First-principles data

ordered Cs0.5Li0.5RuO4 (C2/m, monoclinic) by DFT (r2SCAN) => net magnetization 0.11 T, spin polarization P at the Fermi energy 100 %
Cu3F12Fr2Zr (R-3m, rhombohedral) by DFT (r2SCAN) => net magnetization 0.038 T
AlCo6Sc12 (Im-3, cubic) by DFT (r2SCAN) => net magnetization 0.029 T, spin polarization P at the Fermi energy -32 %
UCo4B4 (P42/nmc) by DFT (r2SCAN) => net magnetization 0.20 T, spin polarization P at the Fermi energy 32 %
Ag2O7Ru2 (Fd-3m, cubic) by DFT (r2SCAN) => net magnetization 0.15 T, spin polarization P at the Fermi energy 12 %
Fe2Pd2Pt5 (C2/m, monoclinic) by DFT (r2SCAN) => net magnetization 0.80 T, spin polarization P at the Fermi energy -41 %
BiCu2F8 (I222, orthorhombic) by r2SCAN+U => net magnetization 0.087 T, spin polarization P at the Fermi energy -54 %
CaK3O9Pu2 (P-3m1, trigonal) by DFT (r2SCAN) => net magnetization 0.050 T
As3La8PtTe4 (R-3m, rhombohedral) by r2SCAN+rVV10 => net magnetization 0.049 T, spin polarization P at the Fermi energy -32 %
Ni2O9V4 (Cc, monoclinic) by r2SCAN+U => net magnetization 0.16 T
F12LiZn5 (Cmmm, orthorhombic) by DFT (r2SCAN) => net magnetization 0.058 T, spin polarization P at the Fermi energy -96 %
CsPTc (P4/nmm, tetragonal) by r2SCAN+rVV10 => net magnetization 0.029 T, spin polarization P at the Fermi energy -23 %
Cs3S8SnU3 (R-3m, rhombohedral) by r2SCAN+rVV10 => net magnetization 0.17 T, spin polarization P at the Fermi energy 100 %
RbInNpCl6 (P42nm) by r2SCAN+U => net magnetization 0.10 T
AuFeRh (Cmcm, orthorhombic) by DFT (r2SCAN) => net magnetization 1.09 T, spin polarization P at the Fermi energy -37 %
CuKPuS2Se (P2_1/m, monoclinic) by r2SCAN+rVV10 => net magnetization 0.32 T, spin polarization P at the Fermi energy 76 %
CrO6Y2Zn (P-1, triclinic) by r2SCAN+U => net magnetization 0.21 T
Ba8Ag2Ga (Cm) by DFT (r2SCAN) => net magnetization 0.007 T, spin polarization P at the Fermi energy 23 %
Fe2Pt2Rh (C2/m, monoclinic) by DFT (r2SCAN) => net magnetization 1.34 T, spin polarization P at the Fermi energy -48 %
K2SrNpO4 (P2/m) by r2SCAN+U => net magnetization 0.25 T
CrMnFeSb (F-43m) by DFT (r2SCAN) => net magnetization 0.40 T, spin polarization P at the Fermi energy 96 %
C3Eu4I3LiN6 (P6_3/mmc, hexagonal) by DFT (r2SCAN) => net magnetization 0.97 T
CsCl-type CdLa (Pm-3m, cubic) by DFT (r2SCAN) => net magnetization 0.086 T, spin polarization P at the Fermi energy 33 %
S11Sr3V5 (C2/c, monoclinic) by DFT (r2SCAN) => net magnetization 0.21 T